Computed values

1. monoclinic HfO2 (space group P21/c, monoclinic), Ba(Hf)–Cu(i) pair, charge 0, spin 1/2, about C1 symmetry, nucleus: Ba with 7 O at 2.35 to 2.62 Å, part of the defect, 3.13 Å from the atom with the most spin: DD-PBE0 on HSE06 geometries (remark: the sign means little, as η is near 1) CQ(¹³⁷Ba) -84.3 MHz